DFT results

When amorphous solid Ru72Si18O10 (prepared by the melt-quenching technique) is calculated with r2SCAN on PBEsol geometries (remark: its elements have begun to separate, so it may depend on the cell's size; a learned potential made the glass), the density of states at the Fermi level is 0.76 states/(eV atom).
We ran DFT (PBEsol) on amorphous Mo30Si45C25 (melt-quenched) (remark: some light atoms bonded to each other; a learned potential made the glass) and found that its density of states at the Fermi level is 0.39 states/(eV atom).
We ran PBEsol on rescaled r2SCAN geometries on an isolated 0.65 nm thick (111) slab of HfN (No. 225) (5 atomic layers, symmetric Hf termination) and found that its density of states at the Fermi level is 0.857 states/(eV atom).
When an isolated 0.24 nm thick (110) slab of AlSc (No. 221) (thickness of 1 atomic plane) is calculated with PBEsol on rescaled r2SCAN geometries (remark: the relaxation wasn't fully converged), the density of states at the Fermi level is 1.55 states/(eV atom).
We ran r2SCAN meta-GGA on a freestanding NW (wire axis ∥ [2-1-10], D = 0.87 nm) of Ti (No. 194) (10 atoms in one repeat length) (remark: magnetic here, unlike the bulk, perhaps spuriously; functionals differ widely on its moments; a lower magnetic state may have been missed) and found that its density of states at the Fermi level is 0.900 states/(eV atom).
When amorphous solid Ir65Ti35 (prepared by the melt-quenching technique) is calculated with DFT (PBEsol) (remark: a learned potential made the glass), the density of states at the Fermi level is 0.71 states/(eV atom).
We ran LDA on PBEsol geometries on Al randomly substituted for Si in Si2Ti (No. 70) (2.9 defects per 100 lattice sites, i.e. 4% of the Si sublattice) and found that its density of states at the Fermi level is 0.41 states/(eV atom).
We ran r2SCAN on PBEsol geometries on Ru randomly substituted for W in CW (No. 187) (2.9 defects per 100 lattice sites, i.e. 6% of the W sublattice) and found that its density of states at the Fermi level is 0.11 states/(eV atom).
When amorphous Ti54Si36C10 (melt-quenched) is calculated with DFT (PBEsol) (remark: some light atoms bonded to each other; a learned potential made the glass), the density of states at the Fermi level is 0.68 states/(eV atom).
When chemical (antisite) disorder in AlY (No. 63) (degree of long-range order η = 0.75, 1 for perfect order, 0 for a random alloy) is calculated with DFT (PBEsol) (remark: even the perfect host changes shape in PBEsol, so it may not keep this structure; the lattice partly rebuilt itself on relaxing; a cell changed shape, which a film might not allow), the density of states at the Fermi level is 0.91 states/(eV atom) and the energy above the perfect crystal is 0.099 eV/atom.
When a freestanding NW (wire axis ∥ [100], D = 1.15 nm) of Al3Hf (No. 139) (D022, Al18Hf6 per repeat unit, i.e. 24 atoms) is calculated with RPBE on rescaled r2SCAN geometries (remark: partly reconstructed from the ideal cut), the density of states at the Fermi level is 0.558 states/(eV atom).
When randomly placed Ag atoms on Mo sites in Mo (Im-3m) (12.0 per 100 lattice sites) is calculated with r2SCAN on PBEsol geometries, the density of states at the Fermi level is 0.61 states/(eV atom).
We ran DFT (PBEsol) on Pd randomly substituted for Cu in Al2Cu (No. 140) (11.9 defects per 100 lattice sites, i.e. 36% of the Cu sublattice) and found that its density of states at the Fermi level is 0.38 states/(eV atom).
When amorphous solid Ti36Si24O40 (prepared by the melt-quenching technique) is calculated with DFT (PBEsol) (remark: its elements have begun to separate, so it may depend on the cell's size; a learned potential made the glass), the density of states at the Fermi level is 0.46 states/(eV atom).
We ran r2SCAN on PBEsol geometries on P randomly substituted for Al in Al3Sc (No. 221) (12.0 defects per 100 lattice sites, i.e. 16% of the Al sublattice) and found that its density of states at the Fermi level is 0.37 states/(eV atom).
When amorphous solid Mo36Si54O10 (prepared by the melt-quenching technique) is calculated with DFT (PBEsol) (remark: its elements have begun to separate, so it may depend on the cell's size; a learned potential made the glass), the density of states at the Fermi level is 0.44 states/(eV atom).